{"compound": "Cu4Si", "space_group": "No. 229", "method": "AM05", "density of electronic states g(E) within roughly 0.2 eV on either side of the Fermi level [states/eV per atom]": 0.240}
{"compound": "HfRb2Br6", "space_group": "No. 225", "method": "DFT (r2SCAN)", "mean atomic volume [Å³ per atom]": 34}
{"compound": "NaBrF2", "space_group": "No. 194", "system": "4 GPa", "method": "DFT (r2SCAN)", "cell parameter a [Å]": 3.589, "c [Å]": 11.66, "ρ_calc [g/cm^3]": 3.598, "mean nearest-neighbour (NN) spacing [Å]": 2.051, "minimum first-shell distance around F [Å]": 1.976, "longest F–X distance (X = first-shell neighbor) [Å]": 1.976}
{"compound": "Pb4K3CsO6", "space_group": "No. 146", "method": "hybrid DFT (HSE06)", "hole eff. mass (directional harmonic avg.) [m_e]": 0.349, "G_VRH [GPa]": 11.90, "Hill-averaged Young's modulus [GPa]": 29.55, "highest zone-center phonon frequency of the computed cell [cm-1]": 583.4, "E_mix (ref. K2Pb2O3 and Cs2Pb2O3, both I213) [meV per atom]": 12.50, "νH": 0.241}